First-principles data

Q: What does HSE06 hybrid DFT give for F6LiOs [#148] (remark: doubtful)?
A: The theoretical width of the largest electronic gap close to E_F is 3.548 eV.

Q: What does HSE06 hybrid DFT give for AuSbTe [#12] (remark: doubtful: it relaxed to a cell whose proportions differ from the given one's by over 8%)?
A: The near-Fermi-level density of states (DOS, window half-width ≈ 0.4 eV) is 0.205 states/eV per atom.

Task: estimate the HSE06 hybrid DFT result for the (110) surface of MgHfZn2 [Fm-3m] (9.1 Å film).
Answer: work function φ 4.4 eV

Q: What does DFT (PBEsol) give for the Ni(Si)^0 defect (next to 1 Ni, 3 Si and 3 Ti) in NiSi4Ti [#12] (36-atom cell)?
A: The near-Fermi-level density of states (DOS, window half-width ≈ 0.4 eV) is 0.380 states/eV per atom.

Q: What does r2SCAN meta-GGA give for the Nb2Ti5(0 0 1) surface [#15] (13.4 Å film)?
A: The E_surf is 2.2 J/m².

Q: What does HISS give for the Co2Ni8Pt(1 0 0) surface [#12] (12.3 Å film)?
A: The theoretical band gap is 0.0 eV.

Task: estimate the HSE12s result for Ti2ZnGa3 [P2/m].
Answer: near-Fermi-level density of states (DOS, window half-width ≈ 0.4 eV) 0.304 states/eV per atom

Task: estimate the DFT (PBEsol) result for the (1 0 0) surface plane of CoTe2 (cobalt ditelluride) [#12] (9.6 Å film).
Answer: work function φ 4.8 eV

Q: What does r2SCAN meta-GGA give for the Hf(V) defect in a sheet of Br6CdV2 (1 in 10) (remark: doubtful)?
A: The substitution energy E_sub is 1.2 eV.

Q: What does HSE06 hybrid DFT give for the (11-20) surface of CsBiSTe [R3m] (13.0 Å film)?
A: The IP is 4.5 eV.

Q: What does HSE06 hybrid DFT give for the AgSr8(0 0 1) surface [#139] (6.6 Å film) (remark: doubtful: it includes the strain energy of another functional's geometry)?
A: The E_surf is 0.3 J/m².

Task: estimate the DFT (PBEsol) result for CaP2Zr [#166].
Answer: near-Fermi-level density of states (DOS, window half-width ≈ 0.4 eV) 0.183 states/eV per atom

Task: estimate the sX-LDA result for a sheet of RhGaSe3 [P21/m] (1 layer).
Answer: theoretical lowest direct band-gap energy E_dir 1.527 eV

Task: estimate the r2SCAN+SOC result for the Au3Cu(1 0 0) surface [#59] (11.6 Å film) (remark: doubtful: it includes the strain energy of another functional's geometry).
Answer: E_surf 1.0 J/m²

Task: estimate the DFT (PBEsol) result for the Na(Ba) defect in trigonal barium disilicide [#164] (16.7% Na).
Answer: near-Fermi-level density of states (DOS, window half-width ≈ 0.4 eV) 0.317 states/eV per atom

Q: What does HSE06 hybrid DFT give for the (11-20) surface of Zr2TaSiC4 [P3m1] (6.8 Å film)?
A: The IP is 3.5 eV.

Q: What does MACE-MPA-0 (machine-learned potential) give for Al4La3LuO12 [#229]?
A: The maximum zone-centre vibrational frequency of the computational cell is 730.5 cm-1.

Task: estimate the DFT (PBEsol) result for SrCa5O6 [C2/m] (remark: without LO-TO splitting).
Answer: highest optical phonon frequency at Γ 468 cm-1

Q: What does r2SCAN meta-GGA give for the Al(Si) defect (9-fold site) in LaPd6Si4 [#187] (1 in 12)?
A: The near-Fermi-level density of states (DOS, window half-width ≈ 0.4 eV) is 0.406 states/eV per atom.

Q: What does HSE06 hybrid DFT give for a neutral Te vacancy (site 2 of 5) in Pd4Te5S3 [P3m1] (36-atom cell)?
A: The near-Fermi-level density of states (DOS, window half-width ≈ 0.4 eV) is 0.300 states/eV per atom.

Task: estimate the PBEsol0 result for Mg2C3 [C2/m].
Answer: theoretical width of the largest electronic gap close to E_F 3.075 eV and theoretical energy separation between the highest filled and lowest empty states 3.075 eV

Task: estimate the DFT-LDA result for the Ga2Ge2La(11-20) surface [#164] (4.4 Å film) (remark: doubtful).
Answer: work function φ 4.0 eV

Task: estimate the r2SCAN meta-GGA result for the P(O) defect (next to 2 Ca and 3 In) in CaIn2O4 (calcium indate) [#63] (1 in 16).
Answer: lattice constant a 3.267 angstrom, cell parameter along the b axis 10.76 angstrom, cell parameter along the c axis 10.61 angstrom, average distance from the dopant site to its 5 nearest neighbors 2.564 angstrom and per-atom volume change ΔV/V_0 5.410 %

Task: estimate the r2SCAN meta-GGA result for a neutral Ag vacancy in MgY2Ag [Fm-3m] (32-atom cell).
Answer: average outward breathing displacement of the defect's nearest neighbours -0.015 angstrom and maximum displacement of a host atom from its unrelaxed position 0.033 angstrom

Task: estimate the DFT (PBEsol) result for the Vac(Nb)^0 defect (site 1 of 4) in ordered Ta0.125Nb0.875P [#35] (32-atom cell, from the pure elements).
Answer: formation energy 4.8 eV

Q: What does PET-OMat-S (machine-learned potential) give for Ca substituting for Ti in 1T-TiSe2 [P-3m1] (1 in 9) (remark: doubtful: it includes the strain energy of another functional's geometry)?
A: The substitution energy E_sub is 1.0 eV.

Task: estimate the HSEsol result for MgO4Sn3 [#12] (remark: doubtful).
Answer: conduction-band effective mass 0.66 m_e

Q: What does r2SCAN+D4 give for a neutral Al vacancy (7-fold site) in Ca2Al3Si4 [P21] (36-atom cell)?
A: The near-Fermi-level density of states (DOS, window half-width ≈ 0.4 eV) is 0.315 states/eV per atom.

When KBr (Fm-3m) is measured, the band gap is 7.5 eV (NaCl structure, approximate value).
Q: What does r2SCAN meta-GGA give for NaCl-type potassium bromide?
A: The theoretical lowest direct band-gap energy E_dir is 5.068 eV.

Q: What does r2SCAN+D4 give for the Sr(i)^0 defect in BaO4SiSr [#11] (56-atom cell, from the pure elements)?
A: The formation energy is 5.2 eV.

Task: estimate the r2SCAN meta-GGA result for cubic trivanadium silicide.
Answer: near-Fermi-level density of states (DOS, window half-width ≈ 0.4 eV) 1.186 states/eV per atom

Q: What does PBEsol+SOC give for the Sb(Pd) defect in PdS3Si [#12] (1 in 6) (remark: doubtful)?
A: The total magnetic moment per cell is 0.345 μB, the maximum site-projected spin moment is 0.153 μB and the magnitude of the largest atomic orbital magnetic moment is 0.009 μB.